First-principles data

| Crystal | System | Functional | Remark | Result |
|---|---|---|---|---|
| amorphous Si<sub>3</sub>N<sub>4</sub> surface with 4.3 NH<sub>2</sub> nm⁻² and 4.3 NH nm⁻² | reaction [C2H3O2]* + Hf(NEtMe)4 → NEtMe* + [C2H3O2]Hf(NEtMe)3 (Hf(NEtMe)4 = tetrakis(ethylmethylamido)hafnium) at a full inhibitor layer of acetic acid (bound by AcOH + NH2* → C2H3O2* + NH3; 4.3 per nm²), 1.16 nm² slab cell, gas phase at 10 Pa | transition-state theory on optB88-vdW//r²SCAN+rVV10 | not checked against measurements; crowded by its periodic images; from a constrained structure, not a true saddle; its edge-sharing tetrahedra may be unusually reactive; one patch of a glass that a learned potential made; the slab has a lower form; with estimated vibrations | lg(r<sub>net</sub> / s⁻¹) per site, competing pathways excluded, T = 150 °C -25.7; lg(r<sub>net</sub> / s⁻¹) per site, competing pathways excluded, T = 250 °C -22.1; lg(r<sub>net</sub> / s⁻¹) per site, competing pathways excluded, T = 350 °C -19.6 |
| amorphous SiO<sub>2</sub> with 4.1 OH/nm² | reaction O-H* + Ru(acac)3 → O-Ru(acac)2* + Hacac (Ru(acac)3 = tris(acetylacetonato)ruthenium) at a full inhibitor layer of acetic acid (bound by AcOH + OH* → C2H3O2* + H2O; 3.4 per nm²), less one molecule per cell,, 1.45 nm² slab cell, gas phase at 10 Pa | transition-state theory on HSE06-D3(BJ)//r²SCAN+rVV10 | not checked against measurements; crowded by its periodic images; from a constrained structure, not a true saddle; one patch of a glass that a learned potential made; the slab has a lower form; the top may be a constrained point on the way into the layer; with estimated vibrations | lg(r<sub>net</sub> / s⁻¹) per site, competing pathways excluded, T = 150 °C -13.0; lg(r<sub>net</sub> / s⁻¹) per site, competing pathways excluded, T = 250 °C -11.5; lg(r<sub>net</sub> / s⁻¹) per site, competing pathways excluded, T = 350 °C -10.4 |
| bare Cu(111) slab | reaction Hacac → C5H7O2* + H* (by C-H scission; Hacac = acetylacetone (enol)), 0.88 nm² slab cell, gas phase at 10 Pa | transition-state theory on rev-vdW-DF2//r²SCAN+rVV10 | this method missed its lab check on sticking probabilities; assumes that the H is carried off | lg(r<sub>net</sub> / s⁻¹) per site, competing pathways excluded, T = 150 °C -6.3; lg(r<sub>net</sub> / s⁻¹) per site, competing pathways excluded, T = 250 °C -5.4; lg(r<sub>net</sub> / s⁻¹) per site, competing pathways excluded, T = 350 °C -4.7; lg(r<sub>net</sub> / s⁻¹) per site, competing pathways excluded, T = 450 °C -4.1 |
| bare W(110) | reaction HfCp(NMe2)3 → C11H22HfN3* + H* (by C-H scission; HfCp(NMe2)3 = (cyclopentadienyl)tris(dimethylamido)hafnium) at a full inhibitor layer of trimethylamine (bound by NMe3 → C3H8N* + ½ H2; 3.4 per nm²), 1.48 nm² cell, gas at 10 Pa | transition-state theory on optB88-vdW//r²SCAN+rVV10 | not checked against measurements; a product has no bond to the surface, and might desorb; assumes that the H is carried off; the inhibitors move aside, over an unknown barrier; with estimated vibrations | lg(r<sub>net</sub> / s⁻¹) per site, competing pathways excluded, T = 150 °C -15.7; lg(r<sub>net</sub> / s⁻¹) per site, competing pathways excluded, T = 250 °C -14.0; lg(r<sub>net</sub> / s⁻¹) per site, competing pathways excluded, T = 350 °C -12.9 |
| bare Ru(0001) | reaction HfCl4 → HfCl3* + Cl* at a full inhibitor layer of 2,2,6,6-tetramethyl-3,5-heptanedione (enol) (bound by Hthd → C11H19O2* + ½ H2; 1.9 per nm²), less one molecule per cell,, 1.57 nm² cell, gas at 10 Pa | transition-state theory on optB88-vdW//r²SCAN+rVV10 | not checked against measurements; the product can fall back, so it assumes a further step that takes 1 s; with estimated vibrations | lg(r<sub>net</sub> / s⁻¹) per site, competing pathways excluded, T = 150 °C 0.1; lg(r<sub>net</sub> / s⁻¹) per site, competing pathways excluded, T = 250 °C 0.2; lg(r<sub>net</sub> / s⁻¹) per site, competing pathways excluded, T = 350 °C 0.3 |
| amorphous Al<sub>2</sub>O<sub>3</sub> with 7.2 OH/nm² | reaction Mo(CO)6 → Mo(CO)5* + CO at a full inhibitor layer of hexafluoroacetylacetone (enol) (bound by Hhfac + OH* → C5HO2F6* + H2O; 2.7 per nm²), less one molecule per cell,, 1.11 nm² slab cell, gas phase at 10 Pa | transition-state theory on optB88-vdW//r²SCAN+rVV10 | not checked against measurements; an unconfirmed saddle; one patch of a glass that a learned potential made; the slab has a lower form; with estimated vibrations | lg(r<sub>net</sub> / s⁻¹) per site, competing pathways excluded, T = 150 °C -16.7; lg(r<sub>net</sub> / s⁻¹) per site, competing pathways excluded, T = 250 °C -13.6; lg(r<sub>net</sub> / s⁻¹) per site, competing pathways excluded, T = 350 °C -11.4 |
| amorphous HfO2 with 6.7 OH per nm² | reaction [C4H9S]* + HfI4 → I* + [C4H9S]HfI3 at a full inhibitor layer of butanethiol (bound by BuSH + OH* → C4H9S* + H2O; 3.3 per nm²), less one molecule per cell,, 1.19 nm² cell, gas at 10 Pa | transition-state theory on HSE06-D3(BJ)//r²SCAN+rVV10 | not checked against measurements; from a constrained structure, not a true saddle; in the adsorbed product the ligand only bridges to the surface; one patch of a glass that a learned potential made; with estimated vibrations | lg(r<sub>net</sub> / s⁻¹) per site, competing pathways excluded, T = 150 °C -0.5; lg(r<sub>net</sub> / s⁻¹) per site, competing pathways excluded, T = 250 °C -0.4; lg(r<sub>net</sub> / s⁻¹) per site, competing pathways excluded, T = 350 °C 2.3 |